| compound | space group | system | method | remark | result | expt. |
|---|---|---|---|---|---|---|
| YSc$_{2}$N$_{3}$ | P$\bar{3}$m1, No. 164 | biaxial ε$_{∥}$ = +1%, (0001) plane | PBEsol | - | electronic density of states near the Fermi level (within about 0.4 eV) 0.041 states/eV per atom; strain energy per atom 3.140 meV/atom; average in-plane stress (tensile positive) 4.236 GPa | - |
| TiCrC$_{2}$ | R$\bar{3}$m, No. 166 | - | PBE | doubtful | lattice parameter a 2.958 Å; unit-cell edge length c 14.56 Å; density 5.592 g/cm^3; ⟨d$_{NN}$⟩ 2.078 Å; shortest Cr–X distance (X in the first shell) 2.059 Å; longest Cr–neighbour distance in the first coordination sphere 2.059 Å | - |
| SnGeS2 | Pmc21 | - | rVV10 | - | lowest optical phonon frequency at Γ (imaginary shown as negative) 38.79 cm^-1 | - |
| TiSi | Cmmm | - | PBEsol | - | lattice parameter a 3.632 Å; lattice constant b 4.102 Å; unit-cell edge length c 3.788 Å; density 4.470 g/cm^3; ⟨d$_{NN}$⟩ 2.624 Å | TiSi (orthorhombic, Pnma): density 4.34 g/cm³ (printed as specific gravity) |
| Mg$_{3}$PAs | Pmm2, No. 25 | biaxial ε$_{∥}$ = +3%, (001) plane | PET-OMat-S (machine-learned potential) | - | cell volume per atom 24 Å^3/atom | - |
| Nb2SnS | Imm2 | - | PBEsol | - | density 7.774 g/cm^3; ⟨d$_{NN}$⟩ 2.559 Å; lattice parameter a 3.356 Å; lattice constant b 3.544 Å; unit-cell edge length c 12.09 Å; average distance from the Sn site to its 6 nearest neighbors 2.774 Å | - |
| TiSnS$_{4}$ | Imma, No. 74 | under 3 GPa | PBEsol | - | longest Sn–neighbour distance in the first coordination sphere 2.576 Å; dilatation ΔV/V -5.984 % | - |
| wurtzite SiGe | P63mc | -0.8% biaxial strain in the (0001) plane | HSE06@PBE | - | theoretical band gap 1.0 eV | Si0.5Ge0.5 (alloy, amorphous): optical gap 1.45 eV (film, hydrogenated a-Si,Ge:H, about 50 at.% Ge, glow discharge, Tauc plot) |